Computed values

GeSiP2, sheet
functional: GGA-PBEsol
computed widest gap near the Fermi level: 1.648 eV
computed gap between filled and empty levels: 1.648 eV

Li2AgNbS4 (P-42m, tetragonal)
functional: r²SCAN
computed widest gap near the Fermi level: 2.368 eV
computed gap between filled and empty levels: 2.368 eV

TiSnSe4 (P3m1, trigonal), neutral antisite selenium on the tin sublattice (SeSn), periodic cell with 24 atoms
functional: HSE
computed widest gap near the Fermi level: 0.476 eV
computed gap between filled and empty levels: 0.476 eV

ordered Sn0.3Ge0.4Si0.3 (P1, triclinic), neutral antisite tin on the germanium sublattice (SnGe) (next to 2 Ge, 1 Si and 1 Sn), periodic cell with 30 atoms
functional: r²SCAN+rVV10
computed widest gap near the Fermi level: 0.370 eV
computed gap between filled and empty levels: 0.370 eV